| formula | space group | system | experiment | theory | result |
|---|---|---|---|---|---|
| ordered AlP0.4As0.4Sb0.2 | R3m, rhombohedral | (11-20) facet, film thickness 6.0 Å | - | HSE12 | calculated minimum vertical band gap 0.864 eV |
| Pb3Sn2S3Se2 | I4mm, tetragonal | - | - | HISS | calculated minimum vertical band gap 0.524 eV |
| Rb2CaZn2Se4 | C2/m, monoclinic | - | - | HISS | calculated minimum vertical band gap 3.187 eV; directionally averaged hole effective mass (harmonic mean) 0.846 m₀ |
| InGaAl3P5 | R3m | (11-20) surface, 5.9 Å film | - | r²SCAN | calculated minimum vertical band gap 0.842 eV |
| LaY3S6 | P21/m, monoclinic | (010) facet, film thickness 4.0 Å | - | HSE06 | calculated minimum vertical band gap 3.709 eV |
| VPO5 | P4/nmm, tetragonal | - | - | r²SCAN+D3(BJ) | calculated minimum vertical band gap 1.992 eV |
| VNICl3 | P-1, triclinic | - | - | HLE17 | calculated minimum vertical band gap 1.207 eV |
| Zr2TiO6 | P42/mnm | - | - | HISS | calculated minimum vertical band gap 5.105 eV |
| Sc2Se3 | P-3m1, trigonal | 2D form, 1-layer | bulk Sc2Se3 (Fddd): band gap 2.13 eV | HSE06+D3 | calculated minimum vertical band gap 3.016 eV |
| SrHSBr | P63mc, hexagonal | (11-20) facet, film thickness 4.7 Å | - | HSE12s | calculated minimum vertical band gap 4.821 eV |
| InAl4As3Sb2 | Imm2 | (010) surface, 4.2 Å film | - | HSE12s | calculated minimum vertical band gap 1.992 eV |
| In3Al2Sb5 | I-4m2 | - | - | HSE06 | calculated minimum vertical band gap 0.946 eV |
| ordered Cd0.8Zn0.2Se0.4Te0.6 | Imm2, orthorhombic | - | - | sX-LDA | calculated minimum vertical band gap 1.080 eV |
| GaAl3P3As | - | (11-20) film, about 10 Å thick (on the ordered crystal's own axes), with Sb for the outermost As | - | PBEsol | calculated minimum vertical band gap 1.614 eV |
| CaTlI3 | P21/m, monoclinic | 2D form, 3 ML | - | HISS+SOC | calculated minimum vertical band gap 3.806 eV |
| As2O3 | P21 | sheet, 1 layer | bulk As2O3 (monoclinic, P21/c): band gap 4.0 eV | HSE06+D3 | calculated minimum vertical band gap 5.226 eV |
| RuAsSe | P21/c, monoclinic | (110) facet, film thickness 8.2 Å | - | revTPSS | calculated minimum vertical band gap 0.372 eV |
| SrGeV2O8 | C2/m, monoclinic | (100) facet, film thickness 4.2 Å | - | HSE06 | calculated minimum vertical band gap 2.586 eV |
| ordered Pt3Ge1.5Si0.5 | Amm2, orthorhombic | (010) facet, film thickness 3.5 Å | - | HSE03 | calculated minimum vertical band gap 0.364 eV |
| TiPtSe4 | C2/m | sheet, 3 layers | - | optB88-vdW | calculated minimum vertical band gap 0.657 eV |
| HgPF6Br | P1, triclinic | 2D form, 1-layer | - | LDA | calculated minimum vertical band gap 2.547 eV |
| CsPb2Cl5 | Immm | (100) surface, 4.3 Å film | - | HSEsol | calculated minimum vertical band gap 4.762 eV |
| CaBiO3 | P21/c, monoclinic | (010) facet, film thickness 9.0 Å | - | PBEsol | calculated minimum vertical band gap 1.034 eV |
| ordered SnS0.4Se1.6 | C2/m, monoclinic | 2D form, 2 ML | - | HSE06+D3 | calculated minimum vertical band gap 1.602 eV |